{"formula": "CsH₂I", "sg": "#59", "case": "under biaxial strain of +1.6% in the (001) plane", "xc": "GGA-PBEsol", "V/N [A^3/atom]": 30.3}